Calculated properties

In-Ga-Zn oxide (amorphous, 2:1:2 metal atomic ratio), In atom (bonded to 5 O at 2.07 to 2.23 Å) (the higher in coupling of 2 such), quenched sample no. 5, free of defects / DFT-r2SCAN (remark: such values missed their lab check, which had only other elements; a learned potential made the glass) / QCC C_Q for In-115: 273 MHz / η (EFG): 0.42
4H-CSi, Mg–F complex (MgSi–FC), 4H polytype, charge +1, on the Si site with 4 C at 1.88 to 1.89 Å and the C site with 4 Si at 1.88 to 1.90 Å, atom: Mg with 3 C at 2.05 to 2.07 Å and 1 F at 2.06 Å, part of the defect / PBEsol ΔSCF on r2SCAN geometries (remark: such values missed their lab check, which had only other elements; the frozen core may make Mg's shifts 10 to 20% too large) / Mg 2p core-level binding energy shift relative to substitutional Mg on the Si site in charge state -2: 2.11 eV
C2H2* dissociation to CHC* + H* at the (100) surface of rhodium / harmonic transition-state theory on rev-vdW-DF2 (remark: this method missed its lab check on barriers) / log10 k_fwd (s⁻¹) at 200 °C: 6.3 / log10 k_fwd (s⁻¹) at 300 °C: 7.5 / log10 k_fwd (s⁻¹) at 400 °C: 8.4 / log10 of the backward rate constant in site⁻¹ s⁻¹ at 300 °C and unit coverages: 6.8 / base-10 logarithm of the reactive sticking coefficient at 300 °C: 0.0
Ru(10-10) + 1.1 N/nm² (adsorbed on the bare surface), 0.92 nm² surface cell / r2SCAN+rVV10 (remark: r2SCAN+rVV10's magnetism here may be an artefact; this method missed its lab check on level shifts) / surface work function: 5.00 eV / work function change relative to the unmodified surface: 0.14 eV
Ru_Ta in ε-TaN(10-11) (N termination, site depth 3.7 Å) / BEEF-vdW on rescaled rev-vdW-DF2 geometries (remark: the same calculation in rev-vdW-DF2 missed its lab check on pure metals) / formation energy of substitutional Ru on the Ta site (referenced to the elemental solids): 4.05 eV
uncovered amorphous Al2O3 surface, one impact of a neutral 25 eV Ar atom, normal incidence, impact line 0.79 Å from an O atom 0.6 Å below the top and 0.88 Å from an Al atom 1.2 Å below the top, slab at 0 K / r2SCAN molecular dynamics (remark: one trajectory, not a mean; a learned potential made the glass) / final KE of the retained atoms (t = 242 fs): 7.57 eV / change in potential energy ΔU at the end of the trajectory, t = 242 fs: 8.22 eV / dissipated energy E_diss from damping that mimics the surrounding solid (end of run, 242 fs): 7.97 eV
elementary step AlH2* → AlH* + H* on the Al/Cu-terminated η2-CuAl(001) surface, with cell axes ordered b < c < a / harmonic transition-state theory on r2SCAN+rVV10//rev-vdW-DF2 (remark: the same calculation in rev-vdW-DF2 missed its lab check on barriers) / log10 k_fwd (s⁻¹) at 200 °C: 7.1 / log10 k_fwd (s⁻¹) at 300 °C: 8.2 / log10 k_fwd (s⁻¹) at 400 °C: 9.0 / log10 of the backward rate constant in site⁻¹ s⁻¹ at 300 °C and unit coverages: 9.8
hydroxylated anatase TiO2(001) with 4.7 terminal OH/nm², reaction O-H* + SiH2Cl2 → O-SiH2Cl* + HCl (first ligand exchange), 1.28 nm² surface cell / rev-vdW-DF2//r2SCAN+rVV10 (remark: r2SCAN+rVV10 missed its lab check on barriers; a more strongly bound state lies off this path; other bonds change too; the saddle covers only part of the step) / energy barrier measured from the adsorbed state: 0.46 eV
bare (100) face of TiN, I atom (in I3Si; bonded to Si, and to Ti of the surface; one of 2 alike) of reacted SiI4 (split into I3Si (on Ti) and I (on Ti)), at a coverage of 0.86/nm² / PBEsol ΔSCF on r2SCAN+rVV10 geometries (remark: its lab check passed, but had no case like this; other products may be lower) / EB(I 3d5/2) (EF = 0, calibrated to one experimental line): 620.18 eV
amorphous In-Ga-Zn oxide (In:Ga:Zn = 1:4:1), O atom (bonded to 1 In and 2 Ga; to 3 Ga without the defect; 3.79 Å from the defect) at an O vacancy holding one H (charge -1; as H on metal; the missing O was bonded to 1 In, 1 Ga and 2 Zn; nearest metals Zn at 1.9 Å, Zn at 2.0 Å, Ga at 2.2 Å, In at 2.2 Å and Ga at 3.4 Å) / DFT-r2SCAN (remark: not checked against measurements; a learned potential made the glass; metals trap two of the electrons, and in HSE06 such forms are almost never as stable as charge +1; includes a lasting rearrangement of the glass; without the cell's charged background, about 0.2 eV higher per unit of positive charge; with the core hole its sign may differ) / ΔEB(O 1s, initial state) with respect to the pristine-film O average: -0.30 eV / initial-state oxygen 1s core-electron binding energy minus that of the same atom without the defect: -0.47 eV
β-N4Si3 (P63/m, #176), vacancy–O complex (VN–ON), at N sites with 3 Si neighbors (average 1.73 Å) and 3 Si neighbors (average 1.74 Å), spin moment 1 μB in the -1 charge state and 0 μB in the -2 charge state / DFT-r2SCAN (remark: such energies were too low in their lab check) / vertical emission energy for radiative capture of an electron by the defect in charge state -1: 0.54 eV / Franck-Condon photoionization energy for electron release from charge -2: 2.36 eV / vertical luminescence energy for valence-band hole capture, initial defect charge -2: 2.63 eV / vertical optical ionization energy, hole to the valence band, initial charge state -1: 4.45 eV
β-Ga2O3, Li–Fe complex (LiGa–FeGa), charge -1, spin 2, on the Ga site with 4 O at a mean 1.84 Å and the Ga site with 6 O at a mean 2.00 Å, about C1 symmetry, nucleus: O with 2 Ga at 1.86 to 1.94 Å and 1 Fe at 1.95 Å, 1.95 Å from the atom with the most spin / PBEsol on HSE06 geometries / ¹⁷O Fermi contact term: -16.7 MHz / anisotropic part b of the ¹⁷O hyperfine interaction (A∥ = a_iso + 2b): -2.39 MHz / ¹⁷O nuclear quadrupole coupling e²Qq/h: 3.97 MHz / net spin within the atom's Voronoi cell: 0.182 electrons
wurtzite AlN, N-site Sb (SbN), charge +2, spin 1, about Cs symmetry, nucleus: Sb with 4 Al at 2.44 to 2.56 Å, part of the defect and with the most spin / DFT-HSE06 (remark: the isotropic part lacks core polarization) / A_iso(¹²¹Sb): 62.8 MHz / axial hyperfine parameter b of ¹²¹Sb (A∥ = A_iso + 2b): -233 MHz
polar orthorhombic (Pca21) Hf0.5Zr0.5O2 with Sc on 12.5% of the cation sites and Mo on 6.25% of the cation sites, stress-free, one quasi-random Hf13Zr13Sc4Mo2O64 cell / r2SCAN+rVV10 / V/N_cation: 33.34 Å³ / mean polar shift of the anions from ideal fluorite positions: 0.266 Å
bare bixbyite In2O3(111), C atom (bonded to H and 2 O, and to O of the surface) of intact adsorbed HCOOH, coverage 0.56 per nm² / r2SCAN on r2SCAN+rVV10 geometries (remark: at best metastable, as a reacted form is lower; a bond of the surface opens) / Bader charge on C in the ground state: 1.64 e / Q_Bader of C (final state, incl. core-hole charge): 0.45 e / Bader electrons gained by the adsorbate upon core-hole creation (overestimates the charge transfer): 0.82
CH3CHOH on Ir(111) in the presence of preadsorbed acac (3.1 ligands/nm²), 1.61 nm² cell, acac: acetylacetonate / optB88-vdW//rev-vdW-DF2 (remark: the same calculation in rev-vdW-DF2 missed its lab check on clean surfaces; the layer rearranges into a higher form than its reference, and a lower one may exist; the layer has a lower arrangement that the search missed; the search may have missed a lower arrangement of the layer) / formation energy E_f with respect to gaseous CH4, H2O and H2: 1.88 eV